Within LAK on r²SCAN geometries, SnO2 (P42/mnm) with Zr on 3.12% of the Sn sites (8.6×10²⁰ cm⁻³) (periodic array of neutral dopants, at the undoped r2SCAN lattice, no spin-orbit coupling) (remark: not checked against measurements) is found to have a number of delocalized host-band carriers per dopant atom of 0.00. Within r2SCAN, SiGe:N (F-43m, N_N = 2.2×10²⁰ cm⁻³, 0.926% of Si sites) (ordered alloy, periodic array of neutral dopants, at the undoped r2SCAN lattice, no spin-orbit coupling) (remark: not checked against measurements; one dopant per cell can't show mixed charge states) is found to have a number of delocalized host-band carriers per dopant atom of 0.00. 4H-SiC (P63mc) with Ge on 1.56% of the Si sites (7.6×10²⁰ cm⁻³) (periodic array of neutral dopants, site beside 4 C (hexagonal), at the undoped r2SCAN lattice, site symmetry 3m, no spin-orbit coupling) was studied in TASK on r²SCAN geometries (remark: not checked against measurements; another form is close in energy, and other methods may prefer it), where its number of delocalized host-band carriers per dopant atom equals 0.00. selenium-doped R3m InGaZnO4 with a dopant concentration of 3.1×10²¹ cm⁻³ (6.25% of the oxygen sites) (crystal with Ga and Zn in separate layers, periodic array of neutral dopants, site beside 1 Ga and 3 Zn, at the undoped r2SCAN lattice, site symmetry 3m, no spin-orbit coupling) was studied in HSE06 on r²SCAN geometries (remark: not checked against measurements; another form is close in energy, and other methods may prefer it), where its number of delocalized host-band carriers per dopant atom equals 0.00 and its calculated doped-supercell band gap (filled to empty bands, sampled k-points) equals 2.120 eV. Within TASK on r²SCAN geometries, P63mc 4H-SiC with 1.56% substitution of Si by Te (7.6×10²⁰ cm⁻³) (periodic array of neutral dopants, site beside 4 C (hexagonal), at the undoped r2SCAN lattice, site symmetry 3m, no spin-orbit coupling) (remark: not checked against measurements; another form is close in energy, and other methods may prefer it; one dopant per cell can't show mixed charge states) is found to have a number of delocalized host-band carriers per dopant atom of 0.00. Within TASK on r²SCAN geometries, antimony-doped R3m InGaZnO4 with a dopant concentration of 1.4×10²¹ cm⁻³ (11.1% of the indium sites) (crystal with Ga and Zn in separate layers, periodic array of neutral dopants, at the undoped r2SCAN lattice, no spin-orbit coupling) (remark: not checked against measurements; one dopant per cell can't show mixed charge states) is found to have a number of delocalized host-band carriers per dopant atom of 0.00. 4H-SiC (space group P6₃mc) in which Al replaces 2.78% of the C atoms (1.3×10²¹ cm⁻³) (periodic array of neutral dopants, site beside 4 Si (quasi-cubic), at the undoped r2SCAN lattice, site symmetry 3m, no spin-orbit coupling) was studied in r2SCAN (remark: not checked against measurements; another form is close in energy, and other methods may prefer it; one dopant per cell can't show mixed charge states), where its number of delocalized host-band carriers per dopant atom equals 0.00. Within r2SCAN, SnO2 (P42/mnm) with Ti on 4.17% of the Sn sites (1.1×10²¹ cm⁻³) (periodic array of neutral dopants, at the undoped r2SCAN lattice, no spin-orbit coupling) (remark: not checked against measurements) is found to have a number of delocalized host-band carriers per dopant atom of 0.00. Within r2SCAN, β-Ga2O3 (C2/m) with Sb on 4.17% of the Ga sites (1.6×10²¹ cm⁻³) (periodic array of neutral dopants, site beside 6 O, at the undoped r2SCAN lattice, site symmetry m, no spin-orbit coupling) (remark: not checked against measurements; another form is close in energy, and other methods may prefer it; one dopant per cell can't show mixed charge states) is found to have a number of delocalized host-band carriers per dopant atom of 0.00. Within LAK on r²SCAN geometries, c-Ge (Fd-3m) at a substitutional Si doping level of 2.0×10²⁰ cm⁻³ (atomic fraction 0.463%) (periodic array of neutral dopants, at the undoped r2SCAN lattice, no spin-orbit coupling, conduction band edge taken at L) (remark: not checked against measurements) is found to have a number of delocalized host-band carriers per dopant atom of 0.00. Within TASK on r²SCAN geometries, 4H-SiC (space group P6₃mc) in which Ga replaces 6.25% of the C atoms (3.0×10²¹ cm⁻³) (periodic array of neutral dopants, site beside 4 Si (hexagonal), at the undoped r2SCAN lattice, site symmetry 3m, no spin-orbit coupling) (remark: not checked against measurements; another form is close in energy, and other methods may prefer it; one dopant per cell can't show mixed charge states) is found to have a number of delocalized host-band carriers per dopant atom of 0.00. Within r2SCAN, SiGe:N (F-43m, N_N = 3.7×10²⁰ cm⁻³, 1.56% of Ge sites) (ordered alloy, periodic array of neutral dopants, at the undoped r2SCAN lattice, site symmetry 3m, no spin-orbit coupling) (remark: not checked against measurements; one dopant per cell can't show mixed charge states) is found to have a number of delocalized host-band carriers per dopant atom of 0.00. Within LAK on r²SCAN geometries, Si3Ge:C (P-4m2, [C] = 3.8×10²⁰ cm⁻³, 3.12% of Ge sites) (ordered alloy, periodic array of neutral dopants, at the undoped r2SCAN lattice, no spin-orbit coupling) (remark: not checked against measurements) is found to have a number of delocalized host-band carriers per dopant atom of 0.00. Within HSE06 on r²SCAN geometries, the 3C polytype of SiC (F-43m) with tin substituting for 3.12% of the silicon at a dopant density of 1.5×10²¹ cm⁻³ (periodic array of neutral dopants, at the undoped r2SCAN lattice, no spin-orbit coupling) (remark: not checked against measurements) is found to have a number of delocalized host-band carriers per dopant atom of 0.00, a calculated bandgap of the undoped material of 2.223 eV and a calculated doped-supercell band gap (filled to empty bands, sampled k-points) of 2.218 eV. SiGe:Sn (F-43m, N_Sn = 8.7×10²⁰ cm⁻³, 3.7% of Si sites) (ordered alloy, periodic array of neutral dopants, at the undoped r2SCAN lattice, no spin-orbit coupling) was studied in LAK on r²SCAN geometries (remark: not checked against measurements), where its number of delocalized host-band carriers per dopant atom equals 0.00. 4H-SiC (space group P6₃mc) in which Ge replaces 2.78% of the C atoms (1.3×10²¹ cm⁻³) (periodic array of neutral dopants, site beside 4 Si (quasi-cubic), at the undoped r2SCAN lattice, site symmetry 3m, no spin-orbit coupling) was studied in LAK on r²SCAN geometries (remark: not checked against measurements; another form is close in energy, and other methods may prefer it), where its number of delocalized host-band carriers per dopant atom equals 0.00. Within LAK on r²SCAN geometries, In2O3:Sc (Ia-3, 6.25% of In sites, [Sc] = 1.9×10²¹ cm⁻³) (periodic array of neutral dopants, site beside 6 O, at the undoped r2SCAN lattice, site symmetry 2, no spin-orbit coupling) (remark: not checked against measurements; another form is close in energy, and other methods may prefer it) is found to have a number of delocalized host-band carriers per dopant atom of 0.00. Within TASK on r²SCAN geometries, 3C-SiC (F-43m) with Ge on 6.25% of the Si sites (3.0×10²¹ cm⁻³) (periodic array of neutral dopants, at the undoped r2SCAN lattice, no spin-orbit coupling) (remark: not checked against measurements) is found to have a number of delocalized host-band carriers per dopant atom of 0.00. Within LAK on r²SCAN geometries, In2O3:Tl (Ia-3, 6.25% of In sites, [Tl] = 1.9×10²¹ cm⁻³) (periodic array of neutral dopants, site beside 6 O, at the undoped r2SCAN lattice, site symmetry 2, no spin-orbit coupling) (remark: not checked against measurements; another form is close in energy, and other methods may prefer it) is found to have a number of delocalized host-band carriers per dopant atom of 0.00. 4H-SiC (P63mc) with Ge on 6.25% of the C sites (3.0×10²¹ cm⁻³) (periodic array of neutral dopants, site beside 4 Si (hexagonal), at the undoped r2SCAN lattice, site symmetry 3m, no spin-orbit coupling) was studied in r2SCAN (remark: not checked against measurements; another form is close in energy, and other methods may prefer it), where its number of delocalized host-band carriers per dopant atom equals 0.00. Si (Fd-3m) with C on 1.85% of the Si sites (9.2×10²⁰ cm⁻³) (periodic array of neutral dopants, at the undoped r2SCAN lattice, no spin-orbit coupling) was studied in TASK on r²SCAN geometries (remark: not checked against measurements), where its number of delocalized host-band carriers per dopant atom equals 0.00. Within LAK on r²SCAN geometries, In2O3:Lu (Ia-3, 6.25% of In sites, [Lu] = 1.9×10²¹ cm⁻³) (periodic array of neutral dopants, site beside 6 O, at the undoped r2SCAN lattice, site symmetry 2, no spin-orbit coupling) (remark: not checked against measurements; another form is close in energy, and other methods may prefer it) is found to have a number of delocalized host-band carriers per dopant atom of 0.00. beryllium-doped R3m InGaZnO4 with a dopant concentration of 3.1×10²¹ cm⁻³ (25% of the zinc sites) (crystal with Ga and Zn in separate layers, periodic array of neutral dopants, at the undoped r2SCAN lattice, no spin-orbit coupling) was studied in r2SCAN (remark: not checked against measurements), where its number of delocalized host-band carriers per dopant atom equals 0.00. Within r2SCAN, β-Ga2O3 (C2/m) with Sb on 8.33% of the Ga sites (3.2×10²¹ cm⁻³) (periodic array of neutral dopants, site beside 6 O, at the undoped r2SCAN lattice, site symmetry m, no spin-orbit coupling) (remark: not checked against measurements; one dopant per cell can't show mixed charge states) is found to have a number of delocalized host-band carriers per dopant atom of 0.00.